r2SCAN predicts that Sr₂Ir₃O₈ [C2/m] has a density of states N(E) averaged over approximately EF ± 0.4 eV of 0.332 states/eV per atom, a spin polarization near the Fermi level of -23.10 % and a largest atomic spin magnetic moment of 0.401 Bohr magnetons. r2SCAN gives MoPtNi₂ [Pnma] a density of states N(E) averaged over approximately EF ± 0.4 eV of 0.747 states/eV per atom. PBEsol predicts that Ag₃O [P-31m] has a density of states N(E) averaged over approximately EF ± 0.4 eV of 0.220 states/eV per atom. HSE06 gives a substitutional vanadium impurity in fcc copper (V doping level: 12.5%) a density of states N(E) averaged over approximately EF ± 0.4 eV of 0.289 states/eV per atom, a spin polarization near the Fermi level of -9.38 %, a total magnetic moment per cell of 3.121 Bohr magnetons and a largest atomic spin magnetic moment of 2.513 Bohr magnetons. r2SCAN gives a neutral missing Cu atom (site 1 of 2) in Pt₃Cu₄ [R3] (28-atom simulation cell) a density of states N(E) averaged over approximately EF ± 0.4 eV of 0.717 states/eV per atom. r2SCAN predicts that a neutral Co-on-Fe antisite defect in FeCo₂Pt [P4/mmm] (32-atom simulation cell) has a density of states N(E) averaged over approximately EF ± 0.4 eV of 0.710 states/eV per atom, a spin polarization near the Fermi level of -66.68 %, a total magnetic moment per cell of 56.76 Bohr magnetons and a largest atomic spin magnetic moment of 3.188 Bohr magnetons. LDA predicts that NaAlSi [P4/nmm] has a density of states N(E) averaged over approximately EF ± 0.4 eV of 0.157 states/eV per atom. HSE06 predicts that UCr6P4 [P-6m2] has a density of states N(E) averaged over approximately EF ± 0.4 eV of 0.713 states/eV per atom. LDA predicts that a neutral La-on-Mg antisite defect in MgLa₂YO [P4/mmm] (40-atom simulation cell) has a density of states N(E) averaged over approximately EF ± 0.4 eV of 0.827 states/eV per atom. optB88-vdW predicts that a neutral Sb-on-Rh antisite defect in LaIrRhSb₂ [P4/nmm] (30-atom simulation cell) has a density of states N(E) averaged over approximately EF ± 0.4 eV of 0.492 states/eV per atom. HSE12s gives Ta₄Nb₃C₇ [R-3m] a density of states N(E) averaged over approximately EF ± 0.4 eV of 0.271 states/eV per atom. PBEsol predicts that Na on the Zr site in zirconium monosulfide [P4/nmm] (on 1 of 16 sublattice sites) has a density of states N(E) averaged over approximately EF ± 0.4 eV of 0.550 states/eV per atom.